First-principles data

| compound | symmetry | case | theory | remark | total reaction energy per atom removed [eV] |
|---|---|---|---|---|---|
| Mo(110) with one atom added on the surface | - | reaction Mo* + 2 Hhfac(g) → Mo(hfac)2(g) + H2(g) at the added Mo atom (originally bonded to 4 Mo), 1.75 nm² slab cell | r2SCAN+rVV10 | not checked against measurements; another spin state is close in energy | 0.11 |
| YF3 bulk phase | Pnma | etch reaction YF3(s) + NH3(g) → YF3(NH3)(g) | ωB97M-V//r2SCAN+rVV10 | only r2SCAN+rVV10 has a lab check's verdict | 3.48 |
| bare α-Al2O3(0001) | - | reaction Al* + 3 CH3COOH(g) → Al vacancy holding 3 H + Al(CH3COO)3(g) at a top Al atom (originally bonded to 3 O), 1.37 nm² cell | ωB97M-V//r2SCAN+rVV10 | r2SCAN+rVV10 missed its lab check on which materials etch | -2.29 |
| HfF4 (100) with one HfF4 unit added | - | reaction Hf* + 4 F* + Hacac(g) → HfF3(acac)(g) + HF(g) at the added Hf atom (originally bonded to 6 F), 1.52 nm² slab cell | RPBE//r2SCAN+rVV10 | r2SCAN+rVV10 missed its lab check on which materials etch | -0.07 |
| F-terminated m-HfO2(-111) (18.3 F nm⁻²) | - | reaction Hf* + 4 F* + 4 Si(CH3)3(OCH3)(g) → Hf vacancy + Hf(OCH3)4(g) + 4 SiF(CH3)3(g) at a top Hf atom (originally bonded to already come out onto the surface, 6.3 Å from its site, and has 6 F), surface: rebuilt, cell area: 1.31 nm² | ωB97M-V//r2SCAN+rVV10 | r2SCAN+rVV10 missed its lab check on which materials etch; the surface has many rebuilt forms, and lower ones may exist; the surface is metastable, as it has a lower form | 2.66 |
| (100) HfF4 | - | reaction Hf* + 4 F* + 4 SiH4(g) → Hf vacancy + HfH4(g) + 4 SiH3F(g) at a top Hf atom (originally bonded to 6 F), 1.52 nm² slab cell | r2SCAN+rVV10 | this method missed its lab check on which materials etch | 8.65 |
| fluorinated bixbyite In2O3(111), with 3.4 F per nm² | - | reaction In* + 3 F* + CO(g) → In vacancy + InF3(CO)(g) at a top In atom (originally bonded to 3 O and 3 F), 1.78 nm² cell | r2SCAN+rVV10 | not checked against measurements | 6.10 |
| (01-12) InF3 | - | reaction In* + 3 F* + 3 SiH4(g) → In vacancy + InH3(g) + 3 SiH3F(g) at a top In atom (originally bonded to 6 F), 1.17 nm² slab cell | rev-vdW-DF2//r2SCAN+rVV10 | r2SCAN+rVV10 missed its lab check on which materials etch | 2.25 |
| MgF2 bulk phase | P42/mnm | etch reaction MgF2(s) + HCOOH(g) → MgF(HCOO)(g) + HF(g) | HSE06-D3(BJ)//r2SCAN+rVV10 | only r2SCAN+rVV10 has a lab check's verdict | 3.78 |
| α-AlF3(11-20) surface | - | reaction Al* + 3 F* + 2 H(Me2amd)(g) → Al vacancy + AlF(Me2amd)2(g) + 2 HF(g) (Me2amd = N,N'-dimethylacetamidinate) at a top Al atom (originally bonded to 5 F), 1.39 nm² slab cell | RPBE//r2SCAN+rVV10 | r2SCAN+rVV10 missed its lab check on which materials etch | 2.77 |
| chlorinated monoclinic HfO2(-111), with 9.2 Cl per nm² | - | reaction Hf* + 4 Cl* + H(Me2amd)(g) → Hf vacancy + HfCl3(Me2amd)(g) + HCl(g) (Me2amd = N,N'-dimethylacetamidinate) at a top Hf atom (originally bonded to 4 O and 3 Cl), 1.31 nm² cell | r2SCAN+rVV10 | this method missed its lab check on which materials etch; includes the strain of a crowded layer; may include a rearrangement of the surface | 1.45 |
| bulk SnF4 | I4/mmm | etch reaction SnF4(s) + H2(g) → SnHF3(g) + HF(g) | RPBE//r2SCAN+rVV10 | only r2SCAN+rVV10 has a lab check's verdict | 0.34 |
| ZnO bulk phase | P63mc | etch reaction ZnO(s) + 2 HCl(g) + 2 N2H4(g) → ZnCl2(N2H4)2(g) + H2O(g) | ωB97M-V//r2SCAN+rVV10 | only r2SCAN+rVV10 has a lab check's verdict; the last uptake includes an O atom's return to its site | -1.99 |
| F-terminated m-ZrO2(-111) (18.0 F nm⁻²) | - | reaction Zr* + 4 F* + SiCl4(g) → Zr vacancy + ZrF3Cl(g) + SiFCl3(g) at a top Zr atom (originally bonded to already come out onto the surface, 6.4 Å from its site, and has 6 F), surface: rebuilt, cell area: 1.33 nm² | r2SCAN+rVV10 | this method missed its lab check on which materials etch; the surface has many rebuilt forms, and lower ones may exist; the surface is metastable, as it has a lower form | 2.18 |
| β-ZrF4(100) | - | reaction Zr* + 4 F* + HBr(g) → Zr vacancy + ZrF3Br(g) + HF(g) at a top Zr atom (originally bonded to 6 F), 1.54 nm² cell | r2SCAN+rVV10 | this method missed its lab check on which materials etch | 3.63 |
| elemental Ru in bulk form | P63/mmc | etch reaction Ru(s) + HCOOH(g) → Ru(HCOO)(g) + 0.5 H2(g) | r2SCAN+rVV10 | - | 5.61 |
| (100) AgCl | - | reaction Ag* + Cl* + Hacac(g) → Ag vacancy + Ag(acac)(g) + HCl(g) at a top Ag atom (originally bonded to 4 Cl), 1.81 nm² slab cell | RPBE//r2SCAN+rVV10 | r2SCAN+rVV10 missed its lab check on which materials etch; the whole slab distorted, so it may not be the real surface | 1.80 |
| NiCl2 bulk phase | R-3m | etch reaction NiCl2(s) + DME(g) → NiCl2(DME)(g) (DME = 1,2-dimethoxyethane) | RPBE//r2SCAN+rVV10 | only r2SCAN+rVV10 has a lab check's verdict | 0.54 |
| ZnF2 (110) with one ZnF2 unit added | - | reaction Zn* + 2 F* + 2 Al(CH3)3(g) → Zn(CH3)2(g) + 2 AlF(CH3)2(g) at the added Zn atom (originally bonded to 5 F), 1.65 nm² slab cell | RPBE//r2SCAN+rVV10 | r2SCAN+rVV10 missed its lab check on which materials etch | -1.70 |
| BaF2 bulk phase | Fm-3m | etch reaction BaF2(s) + Hacac(g) → BaF(acac)(g) + HF(g) | RPBE//r2SCAN+rVV10 | only r2SCAN+rVV10 has a lab check's verdict | 2.65 |
| fluorinated bixbyite Y2O3(111) with 3.1 F/nm² | - | reaction Y* + 3 F* + 2 HCl(g) → Y vacancy + YFCl2(g) + 2 HF(g) at a top Y atom (originally bonded to 3 O and 3 F), 1.94 nm² slab cell | RPBE//r2SCAN+rVV10 | r2SCAN+rVV10 missed its lab check on which materials etch | 6.24 |
| Cu(111) with an adatom | - | reaction Cu* + HCl(g) + 2 PMe3(g) → CuCl(PMe3)2(g) + 0.5 H2(g) at the added Cu atom (originally bonded to 3 Cu), 1.37 nm² cell | rev-vdW-DF2//r2SCAN+rVV10 | not checked against measurements | -1.87 |
| (10-14) FeCl2 | - | reaction Fe* + 2 Cl* + PMe3(g) → Fe vacancy + FeCl2(PMe3)(g) at a top Fe atom (originally bonded to 5 Cl), 1.50 nm² slab cell | rev-vdW-DF2//r2SCAN+rVV10 | not checked against measurements; includes a rearrangement of the surface; its electronic state is in doubt; the vacancy's form may be peculiar to r2SCAN+rVV10 | 0.14 |
| (0001) LaF3 | - | reaction La* + 3 F* + H2(g) → La vacancy + LaHF2(g) + HF(g) at a top La atom (originally bonded to 9 F), 1.33 nm² slab cell | rev-vdW-DF2//r2SCAN+rVV10 | r2SCAN+rVV10 missed its lab check on which materials etch | 7.81 |
| MgCl2(10-14) | - | reaction Mg* + 2 Cl* + 2 CF3COOH(g) → Mg vacancy + Mg(CF3COO)2(g) + 2 HCl(g) at a top Mg atom (originally bonded to 5 Cl), 1.56 nm² cell | ωB97M-V//r2SCAN+rVV10 | r2SCAN+rVV10 missed its lab check on which materials etch | 2.92 |
| ScF3 bulk phase | Pm-3m | etch reaction ScF3(s) + 2 CO(g) → ScF3(CO)2(g) | ωB97M-V//r2SCAN+rVV10 | only r2SCAN+rVV10 has a lab check's verdict | 2.77 |
| HfOF2 in the amorphous phase | - | reaction Hf* + 4 F* + Al(CH3)3(g) → Hf vacancy + HfF3(CH3)(g) + AlF(CH3)2(g) at a top Hf atom (originally bonded to 6 F), 1.39 nm² slab cell | r2SCAN+rVV10 | this method missed its lab check on which materials etch; one site of one small amorphous model | 3.06 |
| La2O3 bulk phase | P-3m1 | etch reaction 1/2 La2O3(s) + 3 Hhfac(g) → La(hfac)3(g) + 1.5 H2O(g) | HSE06-D3(BJ)//r2SCAN+rVV10 | only r2SCAN+rVV10 has a lab check's verdict | -0.67 |
| SrF2 bulk phase | Fm-3m | etch reaction SrF2(s) + Hacnac(g) → SrF(acnac)(g) + HF(g) (acnac = 4-iminopent-2-en-2-olate) | rev-vdW-DF2//r2SCAN+rVV10 | only r2SCAN+rVV10 has a lab check's verdict | 4.22 |
| (001) CuCl2 | - | reaction Cu* + 2 Cl* + 2 CO(g) → Cu vacancy + CuCl2(CO)2(g) at a top Cu atom (originally bonded to 4 Cl), 1.67 nm² slab cell | r2SCAN+rVV10 | not checked against measurements; a lower magnetic state may exist | 2.29 |
| delta-ZnCl2 (100) | - | reaction Zn* + 2 Cl* + CO(g) → Zn vacancy + ZnCl2(CO)(g) at a top Zn atom (originally bonded to 4 Cl), 1.82 nm² slab cell | HSE06-D3(BJ)//r2SCAN+rVV10 | not checked against measurements | 2.43 |